Simulation summary

The (010) surface plane of NiSbO₂ in C222₁ (8.4 Å thick film) was studied in DFT (PBEsol), where its DOS near E_F (about ±0.2 eV) equals 0.351 states/eV per atom, its near-E_F spin polarization equals -36.66 % and its maximum local spin moment equals 0.877 Bohr magnetons. The (100) surface plane of Ta₄Ga₂N in Pbam (10.8 Å thick film) was studied in DFT (PBEsol), where its DOS near E_F (about ±0.2 eV) equals 0.641 states/eV per atom. The (100) surface of PtGaSi in P4/nmm (10.3 Å film) was studied in hybrid DFT (HSE06) (remark: doubtful), where its DOS near E_F (about ±0.2 eV) equals 0.338 states/eV per atom. Within DFT (LDA), the (001) surface of ScHfAg in Pnma (18.1 Å film) is found to have a DOS near E_F (about ±0.2 eV) of 1.562 states/eV per atom. TiTaMo₂ in Cmcm was studied in HSE12, where its DOS near E_F (about ±0.2 eV) equals 0.996 states/eV per atom. The (100) surface of Hf4TiN5 in I4/m (3.5 Å film) was studied in DFT (r2SCAN), where its DOS near E_F (about ±0.2 eV) equals 0.473 states/eV per atom. Within mBEEF, the (110) surface of TiVC in I41md (6.4 Å film) is found to have a DOS near E_F (about ±0.2 eV) of 0.817 states/eV per atom. The (100) surface plane of Au₃GeSb in P-1 (8.5 Å thick film) was studied in DFT (r2SCAN), where its DOS near E_F (about ±0.2 eV) equals 0.259 states/eV per atom. Within TASK, the (001) surface plane of Rb₂TcBr₂I₄ in C2/m (6.3 Å thick film) is found to have a DOS near E_F (about ±0.2 eV) of 1.558 states/eV per atom. Sc3Rh2Ag in P4/mmm was studied in DFT (PBEsol) (remark: doubtful), where its DOS near E_F (about ±0.2 eV) equals 0.529 states/eV per atom. A (110)-oriented film of PdNi₄ (≈9-Å-thick layer, film plane {100} in the underlying cubic frame, outermost Pd exchanged for Pt) was studied in DFT (PBEsol), where its DOS near E_F (about ±0.2 eV) equals 1.693 states/eV per atom, its near-E_F spin polarization equals -74.79 % and its maximum local spin moment equals 0.796 Bohr magnetons. NbPt₃ in Pmmn was studied in DFT (LDA), where its DOS near E_F (about ±0.2 eV) equals 0.612 states/eV per atom. The (010) surface plane of Mg₂Y₃Au₃In in Amm2 (6.5 Å thick film) was studied in hybrid DFT (HSE06), where its DOS near E_F (about ±0.2 eV) equals 0.806 states/eV per atom. The (100) surface plane of V₇Ru in I4/mmm (10.5 Å thick film) was studied in hybrid DFT (HSE06), where its DOS near E_F (about ±0.2 eV) equals 0.817 states/eV per atom. The (001) surface plane of V₁₁Mo in Immm (6.3 Å thick film) was studied in DFT (PBEsol), where its DOS near E_F (about ±0.2 eV) equals 1.575 states/eV per atom. WMoIrAg in Pmma was studied in DFT (PBEsol), where its DOS near E_F (about ±0.2 eV) equals 0.589 states/eV per atom, its arithmetic mean of the Voigt and Reuss shear moduli equals 122.7 GPa, its isotropic Young's modulus in the Voigt–Reuss–Hill (VRH) scheme equals 320.7 GPa, its Hill-averaged Poisson ratio equals 0.307, its aggregate compressional wave velocity V_P equals 5.254 km/s and its transverse acoustic velocity v_T in polycrystalline form equals 2.773 km/s.